formula  system  theory  remark  common logarithm of the reaction probability per surface collision from the gas phase at 300 °C, layer blocking not included
reaction Ir(CH2CHCHCH2)(Cp)* → Ir(CH2CHCHCH2)* + (Cp)* on Ir(211) precovered with 7.7 NH per nm²  A = 1.82 nm²  harmonic transition-state theory on r2SCAN+rVV10//rev-vdW-DF2  the same calculation in rev-vdW-DF2 missed its lab check on clean surfaces' barriers; any barrier to entering the layer is left out; may be too fast, as any rise to the separated fragments isn't counted  0.0
CH₃CH₂OH(ad) → CH₂CH₂OH(ad) + H(ad) on Cp/Ru(0001) (Cp precoverage 1.9 × 10¹⁴ cm⁻²)  A = 1.59 nm²  harmonic transition-state theory on rev-vdW-DF2  this method missed its lab check on clean surfaces' barriers; any barrier to entering the layer is left out  -4.2
the reaction Mo(CH2CHCH2)Cp(CO)2* → MoCp(CO)2* + CH2CHCH2* on Mo(321) precovered with 10.8 NH per nm²  1.67 nm² cell  harmonic transition-state theory on r2SCAN+rVV10//rev-vdW-DF2  the same calculation in rev-vdW-DF2 missed its lab check on clean surfaces' barriers; only an estimate, as no saddle converged; may be too fast, as any rise to the separated fragments isn't counted  -8.9